crystal, space group, case, method, contrast of the reflectance between polarisations at 1550 nm [points]
hexagonal RbB₄N₄, P6̄m2, "wavelength: 1550, thickness: 10", DFT (r2SCAN), 78